Calculations on the C-N pair (interstitial C and interstitial N) in ruthenium monoaluminide (Pm-3m) (CsCl-type structure, 108-site supercell) with PBEsol on rescaled r2SCAN geometries (remark: not checked against measurements) yield a binding energy E$_b$ in the most energetically favorable arrangement identified (positive values indicate attraction) of 0.000 eV. Calculations on the N-N pair (N off-centre on a vacant Ni site) in NiSi (Pnma) (MnP type structure, 96-site supercell, 3.50 Å apart, on lattice sites 2.69 Å apart, sharing no host neighbours, each N beside 3 Si and 1 Ni) with RPBE on rescaled r2SCAN geometries (remark: not checked against measurements; may include binding to the vacancy beside N; the interaction reaches far, so further shells and periodic images may matter) yield a binding energy (positive for attraction) of -0.078 eV. With rev-vdW-DF2 on r2SCAN+rVV10 geometries, we obtain for one F atom on suspended monolayer hexagonal BN with a tetravacancy of one B and its three bonded neighbours (remark: barely checked against measurements) a binding energy E$_b$ at the lowest-energy site (with respect to the isolated atom, positive for binding) of 4.14 eV, an energy relative to ½ F$_2$, at its deepest site of -2.97 eV and a deepest-site energy referenced to an adatom on the defect-free sheet of -2.06 eV. Calculations on the F-H pair (F off-centre on a vacant Mo site and interstitial H) in Mo (Im-3m) (108-site supercell, 2.13 Å apart, sharing no host neighbours, F beside 5 Mo, H beside 3 Mo) with r2SCAN (remark: not checked against measurements; may include binding to the vacancy beside F; the interaction reaches far, so further shells and periodic images may matter) yield a binding energy (positive for attraction) of 0.925 eV.